When H3O⁺-assisted hydrolysis of MoO2(OH)–OMoO2OH (a cluster mimicking MoO3) at the Mo–O bond in water (2 additional explicit water molecules, 1 M etchant, hydrolysis) is calculated with r2SCAN-D4/SMD//B3LYP-D4 (remark: this method missed its lab check; the change with temperature is unreliable; the metal has fewer neighbors than in many solids, so may react far more easily than its film; the metal may hold too few waters; ωB97M-V's barriers on metals are below measured ones; forms with a further bridge, which can be much lower, were left out), the log10 of the Eyring rate constant per bond (s⁻¹) at 80 °C and 1 M etchant is 4.7 and the log10 of the Eyring rate constant per bond (s⁻¹) at 160 °C and 1 M etchant is 4.5.